Task: estimate the r2SCAN result for MnPt9Cu2 (P4/mmm, tetragonal).
Answer: mean atoms-in-molecules (AIM) basin volume for Mn 9.4 Å^3, mean atoms-in-molecules (AIM) basin volume for Pt 16.2 Å^3 and mean atoms-in-molecules (AIM) basin volume for Cu 9.9 Å^3

Task: estimate the r²SCAN+rVV10 result for FrGdHgS3 (Cmcm, orthorhombic).
Answer: me*[001] 0.28 m_e, conduction-band effective mass along a 0.32 m_e and electron effective mass along b 0.49 m_e

Q: What does HSE06 give for C18H10Cl2N2 (P21/c, monoclinic)?
A: The calculated direct band gap is 2.91 eV and the calculated band gap in the presence of spin-orbit coupling is 2.86 eV.

Task: estimate the r²SCAN+rVV10 result for SrTeO3·H2O (P21/c, monoclinic).
Answer: ratio of bulk to shear moduli (K/G) 2.59, longitudinal sound velocity 3.87 km/s, transverse acoustic velocity 1.95 km/s, mean sound velocity vm 2.19 km/s, ΘD 274 K and κ_min 0.76 W m-1 K-1